Computed values

* orthorhombic MnFePtNi [Pmmm]: GGA-PBE longest Mn–X distance (X = first-shell neighbor) 2.677 Å
* MgAu4Sn [F-43m]: rSCAN (remark: doubtful: it includes the strain energy of another functional's geometry) enthalpy of formation -0.11 eV atom⁻¹
* cubic ordered Hf0.75Zr0.25N [Pm-3m]: revPBE isotropic Poisson ratio (VRH) 0.255, isotropic aggregate VP 6.200 km s⁻¹, S-wave velocity of the polycrystalline material 3.557 km s⁻¹, elastic Debye temperature θD 515.0 K
* tetragonal ordered Mg0.5Cd0.5Te [P-4m2], uniaxial strain ∥ [001]: -2.4%, transverse dimensions constant: GGA-PBE mean nearest-neighbor separation 2.807 Å, shortest Te–neighbor distance in the first coordination shell 2.794 Å, longest Te–X distance (X = first-shell neighbor) 2.846 Å
* tetragonal SrAl2TiO6 [P4/mmm], keeping the SrAl2ZrO6 lattice: GW (G0W0@PBE) calculated VBM–CBM gap 1.31 eV
* cubic Co3NiHf4 [Im-3m]: PET-OMat-S (machine-learned potential) isotropic aggregate VP 4.069 km s⁻¹, S-wave velocity of the polycrystalline material 1.908 km s⁻¹, elastic Debye temperature θD 255.2 K
* orthorhombic Hf2Ni3Si4 [Cmce], (001)-plane biaxial strain: +3%, cell clamped out of plane: PET-MAD-S 1.6 (machine-learned potential) E_strained − E_unstrained 26.69 meV atom⁻¹, mean in-plane normal stress in the tension-positive convention 9.944 GPa
* FeB-type HfSi [Pnma], -2% uniaxial strain along [100]: GGA-PBEsol N(E) within ~0.2 eV of EF 0.224 states/eV per atom, E_strained − E_unstrained 4.088 meV atom⁻¹, uniaxial normal stress (compression negative) -3.908 GPa
* D022 niobium trialuminide [I4/mmm], uniaxial strain ∥ [001]: +3.6%, transverse dimensions constant: r²SCAN calculated VBM–CBM gap 0.00 eV [experiment: unstrained NbAl3 (tI8 (Al3Ti type), I4/mmm): band gap = 0 eV (a metal, no gap)]
* trigonal TiMoN2 [P3m1]: PET-MAD-S 1.6 (machine-learned potential) compression modulus 219 GPa
* cubic Mg2AuAg [Fm-3m]: PET-OMAD-S (machine-learned potential) mean atomic volume 17.4 Å^3/atom
* monoclinic ZrTi2N3 [C2/m]: GGA-PBEsol mean atomic volume 10.2 Å^3/atom
* monoclinic La2NiSnO6 [P21/c], biaxially strained by +1% in the (001) plane: r2SCANh max. atomic spin moment ms 1.710 Bohr magnetons
* monoclinic ordered AlP0.25As0.5Sb0.25 [Pm]: GGA-PBEsol mean atomic volume 23.7 Å^3/atom
* hexagonal CoNi [P63/mmc]: WC calculated VBM–CBM gap 0.00 eV
* orthorhombic Sn5CdO6 [Pmm2], biaxially strained by -0.5% in the (001) plane: LDA (remark: doubtful) N(E) within ~0.4 eV of EF 0.132 states/eV per atom
* rhombohedral elemental antimony [R-3m], -0.5% [11-20] uniaxial strain: GGA-PBEsol cell parameter a 4.312 Å, lattice parameter c 11.04 Å, D_calc 6.851 g cm⁻³, mean nearest-neighbor separation 2.917 Å, shortest Sb–neighbor distance in the first coordination shell 2.917 Å, longest Sb–X distance (X = first-shell neighbor) 3.285 Å [experiment: unstrained Sb (A7, R-3m): a = 4.307, c = 11.273 Å (299 K); unstrained Sb (R-3m): density = 6.69 g/cm³ (300 K)]
* InBN2 [R3m], at 2.5 GPa: AM05 calculated Eg (direct) 0.902 eV
* tetragonal RuFe2Pd [P4/mmm], uniaxial strain ∥ [100]: -2.4%, transverse dimensions constant: GGA-PBEsol (remark: doubtful) mean nearest-neighbor separation 2.529 Å, shortest Pd–neighbor distance in the first coordination shell 2.569 Å, longest Pd–X distance (X = first-shell neighbor) 3.010 Å
* monoclinic ordered Hf0.5Zr0.5O2 [Pc], (001)-plane biaxial strain: -1.5%, cell clamped out of plane: PET-MAD-S 1.6 (machine-learned potential) E_strained − E_unstrained 8.888 meV atom⁻¹, mean in-plane normal stress in the tension-positive convention -8.777 GPa
* hexagonal ordered Ta0.5Nb0.5C [P-6m2]: MACE-MPA-0 (machine-learned potential) wavenumber of the lowest-lying optical phonon at the Brillouin zone centre (negative if imaginary) 135.5 cm-1
* WTaS3Se [P3m1]: rVV10 enthalpy of formation -0.90 eV atom⁻¹
* trigonal FeNi5 [P-3m1], +2.4% [0001] uniaxial strain: GGA-PBE net magnetic moment μ 0.95 Bohr magnetons per atom
* monoclinic Cs5RbI6 [P2/m]: GGA-PBE electron effective mass 0.30 m0